Computed values

Crystal & Space group & Case & Theory & Remark & Result \\
\hline
tetragonal PdNiSn & #129 & - & HSE06 & doubtful: the cell is unstable against strain in DFT & shear modulus (VRH average) 16.09 GPa; Young's modulus (Voigt–Reuss–Hill average) 46.54 GPa; elastic constant C11 164.3 GPa; elastic constant C12 145.6 GPa; elastic constant C13 117.0 GPa; elastic constant C33 220.6 GPa \\
cubic Ag7Cu & #225 & - & LDA & - & enthalpy of formation 0.1 eV per atom \\
tetragonal Sc2Pd2Pb & #127 & ε_biax = +3% in the (110) plane & r²SCAN+SOC & - & calculated Eg 0.0 eV \\
Mn3Sn & Fm-3m & -4.5% uniaxial strain along [001] & WC & not the ground state; doubtful & total magnetic moment per atom 0.3 Bohr magnetons per atom \\